[r2SCAN+rVV10] vacuum-separated Hf0.5Zr0.5O2 (110) slab containing 6 cation planes and constructed from the tetragonal structure (space group P42/nmc), indexed on a 3.6 × 3.6 × 5.2 Å cell, Hf and Zr in alternate planes, with 1 × (3 O replaced by 2 N) on each face per 26 Å² cell (remark: not checked against measurements; it may have no barrier to the lower form; only metastable): surface excess stress parallel to the cell edge of length 5.06 Å (positive values indicate tension) = -2.55 N/m, τ⊥ (surface stress normal to the 5.06 Å cell edge, tension positive) = 1.61 N/m, absolute shear surface stress along the 5.06 Å lattice vector = 0.48 N/m
[DFT-r2SCAN] additional O atom in a-Ni60Nb40, in one cell, at the most stable site, with nearby atoms Nb 2.07, Nb 2.07, Nb 2.10, Nb 2.27, Nb 2.45 Å away (remark: a learned potential made the glass): frequency of the lowest of three localized O vibrations with the host held fixed = 252 1/cm, middle of the three O normal-mode frequencies in a rigid host = 428 1/cm, ν_max of the three O modes (host fixed) = 575 1/cm
[LAK on r2SCAN geometries] a-InZnO (In:Zn = 2:1), In atom (bonded to 6 O; 3.61 Å from the defect) at an O vacancy with one H 2.8 Å away (charge -1; as H on metal; the missing O was bonded to 3 In; the metals nearest to the vacant site are In at 1.4 Å, Zn at 2.0 Å, Zn at 2.4 Å, In at 2.5 Å and Zn at 3.2 Å) (remark: such values missed their lab check, which had only other elements; a learned potential made the glass; the structure isn't a minimum in HSE06; it may ionize in a larger cell; metals trap two of the electrons, and in HSE06 such forms are almost never as stable as charge +1; the sign means little, as η is near 1): ¹¹⁵In NMR quadrupolar coupling parameter C_Q = 162 MHz
[r2SCAN with a full core hole] amorphous Ga2O3, O atom (neighbours Ga at 1.88 Å (which has 4 O), Ga at 1.93 Å (4 O), Ga at 1.94 Å (5 O); 2.36 Å from the defect) at an O vacancy (charge 0; the missing O was bonded to 3 Ga; nearest metals Ga at 1.5 Å, Ga at 1.6 Å, Ga at 2.1 Å, Ga at 3.2 Å and Ga at 3.4 Å), 1 eV broadening, energy scale calibrated to ZnO's measured peak (remark: such values missed their lab check; a learned potential made the glass): O K-edge absorption onset at a cross section of 0.25 Mb = 532.06 eV, normalized first moment of the O K-edge XAS spectrum over 528–548 eV = 538.76 eV, oxygen K-edge absorption peak energy (1st of 4 peaks) = 534.8 eV, hν at the 2nd of 4 O K-edge absorption maxima = 536.2 eV, O K-edge XANES peak position (peak 3 of 4) = 538.0 eV, O K-edge XAS peak position (4th of 4 peaks) = 540.2 eV
[DD-PBE0 on HSE06 geometries] monoclinic hafnium oxide (space group P2_1/c), W at the Hf position next to an O monovacancy (WHf–VO), charge +1, spin 1/2, on the O site with 4 Hf at a mean 2.20 Å, about C1 symmetry, nucleus: Hf with 6 O at 2.03 to 2.25 Å, 3.38 Å from the atom with the most spin: spin-up minus spin-down electron count in the atom's Voronoi cell = -0.016 electrons
[DFT-r2SCAN] Si on Ta's site in amorphous Ta39Al14N47, mean over sites (remark: not checked against measurements; a learned potential made the glass; some hops don't start from their lowest state; sites were chosen for an easy hop of the host's atom): Em into a neighbouring V_Ta = 0.67 eV
[DFT-r2SCAN] C (space group Fd-3m), Ru migration by the interstitial mechanism, path: the lowest for long-range travel, charge 0 (remark: a change of spin could lower the barrier): migration barrier = 4.24 eV
[DFT-r2SCAN] a-InZnO (In:Zn = 1:1), Zn atom (bonded to 4 O; 3.16 Å from the defect) at an O vacancy with one H 3.6 Å away (charge -1; as H on metal; the missing O was bonded to 1 In and 3 Zn; the metals nearest to the vacant site are In at 2.0 Å, Zn at 2.1 Å, In at 2.4 Å, In at 2.6 Å and Zn at 3.1 Å) (remark: not checked against measurements; a learned potential made the glass; it may ionize in a larger cell; metals trap two of the electrons, and in HSE06 such forms are almost never as stable as charge +1; without the cell's charged background, about 0.2 eV higher per unit of positive charge; with the core hole its sign may differ): initial-state Zn 1s core-level binding energy shift relative to the Zn average in the defect-free film = 0.19 eV, initial-state Zn 1s core-level binding energy shift relative to the same atom in the defect-free structure = 0.19 eV
[transition-state theory with Eckart tunneling on ωB97M-V//ωB97X-D3(BJ)] the gas-phase protolysis Ni(CH2CHCH2)2 + CH3C(O)OH → Ni(CH2CHCH2)(CH3C(O)O) + CH3CHCH2 (remark: this method missed its lab check on rates): log₁₀ of the rate coefficient in cm³ molecule⁻¹ s⁻¹ at 100 °C in the high-pressure limit = -20.5, log₁₀ of the rate coefficient in cm³ molecule⁻¹ s⁻¹ at 200 °C in the high-pressure limit = -19.4, log₁₀ of the rate coefficient in cm³ molecule⁻¹ s⁻¹ at 300 °C in the high-pressure limit = -18.6, log₁₀ of the rate coefficient in cm³ molecule⁻¹ s⁻¹ at 400 °C in the high-pressure limit = -18.0
[ωB97X-D3(BJ)] the gas-phase ligand exchange PtF6 + TiCl4 → PtClF5 + TiCl3F: internuclear separation of the reacting Pt–F bond in the first reactant = 1.82 Å, Mayer bond order (MBO) of the reactive Pt–F bond in the first reactant = 0.93, Hirshfeld atomic charge on platinum in reactant 1 = 1.05 e, R_Ti–Cl (reacting bond in reactant 2) = 2.16 Å, Mayer bond order in reactant 2 of the Ti–Cl bond involved in the reaction = 1.20, Hirshfeld charge on Ti in the second reactant = 0.42 e
[r2SCAN on HSE06 geometries] MgO (space group Fm-3m), Al on Mg's site next to Ti on Mg's site, charge 0, spin 3/2, about C2v symmetry, nucleus: O with 5 Mg at 2.00 to 2.10 Å and 1 Ti at 2.23 Å, 2.23 Å from the atom with the most spin, mean of 2 alike, the lower in isotropic coupling's size of 2 such: ¹⁷O quadrupolar coupling constant CQ = -0.11 MHz, spin-up minus spin-down electron count in the atom's Voronoi cell = 0.071 electrons
[LDA + Landauer transport] Mn at the Σ19 (331)[1-10] symmetric tilt grain boundary in fcc Cu, substituting for Cu, 0.9 solute atoms per nm² (remark: the same calculation in r2SCAN missed its lab check on pure metals' clean boundaries; the functionals differ widely on the added resistance; what a magnetic solute adds depends strongly on the functional; may not be converged): RA_doped − RA_clean = 0.041 fΩ m², resistance-area product = 0.287 fΩ m², mean electron reflection probability = 25.0 %, Landauer–Büttiker conductance per unit area = 0.8694 ×10¹⁵ S/m²
[rev-vdW-DF2] a single Bi adatom on Si(111), with one Cl on each top Si atom (remark: the same calculation in r2SCAN+rVV10 missed its lab check on barriers; a barrier under about 0.01 eV isn't resolved; the adatom is metastable, as it's lower once it enters or rearranges the surface): adatom migration barrier for hopping in the most favorable direction = 0.008 eV
[DFT-r2SCAN] a-InZnO (In:Zn = 1:2), Zn atom (bonded to 4 O at 1.94 to 2.02 Å), defect-free, quenched sample 6 (remark: such values missed their lab check; a learned potential made the glass; the sign means little, as η is near 1): ⁶⁷Zn quadrupole coupling constant (C_Q) = 21.3 MHz, electric field gradient asymmetry parameter = 0.97
[PBEsol on HSE06 geometries] monoclinic zirconia (space group P2_1/c), Ti at the Zr position next to an O monovacancy (TiZr–VO), charge +1, spin 1/2, on the O site with 3 Zr at a mean 2.09 Å, about C1 symmetry, nucleus: O with 1 Ti at 1.95 Å and 2 Zr at 2.11 to 2.17 Å, 1.95 Å from the atom with the most spin: isotropic ¹⁷O hyperfine constant A_iso = 3.68 MHz, A_dip(¹⁷O) (A∥ = A_iso + 2A_dip) = -1.65 MHz, spin-up minus spin-down electron count in the atom's Voronoi cell = 0.002 electrons
[one-shot HSE06 on r2SCAN+rVV10 orbitals and geometries] unsupported (01-11)-oriented slab of 6 cation layers from the P-3m1 hexagonal polymorph of La2O3, indexed on a 3.9 × 3.9 × 6.1 Å cell, 2×1 cell, with 1 × (O replaced by 2 Cl) on each face per 55 Å² cell (remark: not checked against measurements; the k-mesh can miss a band edge): ionisation energy (mean of both faces) = 8.04 eV, electron affinity referenced to the mean vacuum level of the two surfaces = 2.61 eV, calculated Eg (counting any surface states) = 5.43 eV
[DFT-r2SCAN] Hf_Zn defect near the interface between amorphous HfO2 and the amorphous InGaZn4O7 beneath it, 1.5 Å into the amorphous InGaZn4O7 from interface 1, at a site bonded to 4 O, Fermi level at the VBM of amorphous InGaZn4O7, against hcp Hf and hcp Zn (remark: one site in one model; includes a wider rearrangement of the stack; not converged with the cell's size; not checked against measurements): E^f (q = +2) = -8.80 eV
[r2SCAN+rVV10] vacuum-separated HfO2 (001) slab containing 6 cation planes and constructed from the antipolar orthorhombic structure (space group Pbca), indexed on a 10.0 × 5.2 × 5.0 Å cell, bare, doped with 2 Al for Hf and 1 O vacancy per 52 Å² cell, dopants in the outermost cation layer (remark: not checked against measurements): Al incorporation energy with corundum as the source and monoclinic HfO2 as the sink = 0.035 eV per Al, doping-induced shift of the dopant-side vacuum level relative to the far-side vacuum level = -0.88 eV
[r2SCAN+rVV10 with HSE06 band edges] Mg3CdTe4 (space group P-43m), As at the Mg position (AsMg), an ordered alloy, in the growth that favours it most, with chemical potentials relative to the elements of 0 eV for As and -1.96 eV for Mg (remark: an unsure finite-size correction; not checked against measurements): E_form at the VBM (q = -3) = 9.56 eV
[DFT-PBEsol] Al diffusion along the fcc Ir Σ3[1-10](111) STGB (remark: the same calculation in r2SCAN missed its lab check): total activation energy for diffusion along [1-10] = 3.96 eV, total activation energy for diffusion along [11-2] = 3.96 eV, change in diffusion activation energy from bulk to boundary (direction of lowest activation energy) = -0.49 eV, Qgb,min − Q_bulk + E_seg = -0.64 eV
[G0W0@ωB97X-D3(BJ)//ωB97X-D3(BJ)] gaseous Ta(NtBu)Br2, name: dibromo(tert-butylimido)tantalum (remark: not checked against measurements): EB of occupied level 13 (numbered from the HOMO, degenerate levels grouped) = 15.4 eV, EB of occupied level 14 (numbered from the HOMO, degenerate levels grouped) = 15.7 eV, EB of occupied level 15 (numbered from the HOMO, degenerate levels grouped) = 17.9 eV, EB of occupied level 16 (numbered from the HOMO, degenerate levels grouped) = 22.5 eV, EB of occupied level 17 (numbered from the HOMO, degenerate levels grouped) = 23.0 eV, EB of occupied level 18 (numbered from the HOMO, degenerate levels grouped) = 23.6 eV
[DFT-r2SCAN] a-GaZnO (Ga:Zn = 1:5), O atom (bonded to 1 Ga and 3 Zn; 3.33 Å from the defect) at interstitial H (charge +1; as a hydroxyl; nearest metals Ga at 2.5 Å, Zn at 2.6 Å, Zn at 2.9 Å, Zn at 2.9 Å and Zn at 3.0 Å) (remark: not checked against measurements; a learned potential made the glass; without the cell's charged background, about 0.2 eV higher per unit of positive charge; with the core hole its sign may differ): initial-state O 1s core-level binding energy shift relative to the O average in the defect-free film = 0.36 eV, initial-state O 1s core-level binding energy shift relative to the same atom in the defect-free structure = -0.06 eV
[HSE06 (partly with r2SCAN force constants) + T-matrix and Boltzmann transport] 3C-SiC (space group F-43m), Mg on C's site, charge +1, 1 unpaired electron, Mg relaxed off the site, like an interstitial beside a vacancy, no free-carrier scattering (remark: the same calculation in r2SCAN missed its lab check on dopants that give free carriers; the defect's scattering is probably a little low; leaves out scattering by the defect's spin or reorientation; may not be converged in the phonon mesh; rough, as it's largely extrapolated to long waves; rough, as its electronic state depends on the k-points): phononic thermal conductivity at 300 K with 1 × 10²¹ defects per cubic centimetre = 53.3 W/mK
[DFT-PBEsol] diffusion of the pair of substitutional Sn and a vacancy on Al sites in bulk θ-CuAl2 (remark: not checked against measurements): migration energy = 0.71 eV
[DFT-HSE06] Mg-W co-doped m-Hf0.5Zr0.5O2 (P21/c), 6.25 cat% Mg and 6.25 cat% W, stress-free, one quasi-random Hf14Zr14Mg2W2O64 cell (remark: not checked against measurements): ⟨ε∞⟩ = 4.43
[r2SCAN+rVV10] Si0.5Ge0.5(100)-(2×1), with one Cl on each dimer atom, etch step (*GeCl)(*Si)2SiCl + H(g) → (*Si)2SiHCl + *GeCl• (H• breaking the Si-Ge dimer bond, from the Si side), at a site where one Si atom starts bonded to Cl at 2.05, Si at 2.35, Si at 2.36, Ge at 2.47 Å, 1.22 nm² cell (remark: one random arrangement of the alloy): difference in zero-point vibrational energy between the product and the separated reactants = 0.21 eV
[DFT-HSE06] alpha-alumina (space group R-3c), Ag at the Al position (AgAl), charge 0, spin 1, about C3 symmetry, nucleus: O with 4 Al at 1.85 to 1.97 Å, 4.73 Å from the atom with the most spin, mean of 3 alike: smallest-magnitude principal value of the ¹⁷O hyperfine tensor = -0.51 MHz, oxygen-17 hyperfine interaction tensor eigenvalue with the middle absolute value = -0.53 MHz, oxygen-17 hyperfine interaction tensor eigenvalue farthest from zero = -3.62 MHz, core spin-polarisation contribution to A_iso(¹⁷O) = 0.77 MHz
[ωB97M-V//ωB97X-D3(BJ)] precursor complex in the gas-phase ligand metathesis of CoCl2 with SiH(CH3)3 giving CoHCl and SiCl(CH3)3, quartet (remark: not checked against measurements): enthalpy relative to the separated reactants at 298 K = -52.4 kJ mol⁻¹
[rev-vdW-DF2] pristine Au(111), ordered monolayer of the phosphonic acid C6H7O3P (R-PO(OH)2 → RPO3* + H2, R = phenyl), 3.43 molecules per nm², 1 per cell (remark: this kind of calculation missed its lab check; such changes were mostly too negative; without the herringbone reconstruction): work function change upon coating = -0.26 eV
[HSE06 on r2SCAN+rVV10 geometries] La-doped layered hexagonal ZnO with charge-compensating cation vacancies (La on 4.17%, vacancies on 2.08% of cation sites), layers held flat, stress-free, one quasi-random Zn45La2O48 cell (remark: not checked against measurements): relative energy (wurtzite phase = 0) = 138.4 meV per formula unit
[PBE0-D3(BJ) on r2SCAN+rVV10 geometries] amorphous GeSe, reaction Ge-Ge + HF → Ge-F + H-Ge of one molecule with one Ge-Ge bond, mean over 3 typical bonds (remark: barely checked against measurements; a learned potential made the glass; probably about 0.2 eV too low, to judge by coupled cluster on molecules; many such bonds gave no path): ETS (vs. free gas + empty glass) = 1.70 eV, activation energy Ea from the lowest-energy pre-reaction state at the bond = 1.79 eV
[RPBE] Mn at the (21-31) twin boundary in hcp Ru, one solute atom per 0.93 nm² (remark: only its sign in r2SCAN was checked against measurements): change in ideal work of separation per segregant atom, Rice-Wang thermodynamic model, segregant remaining at its as-fractured site (negative if embrittling) = -0.47 eV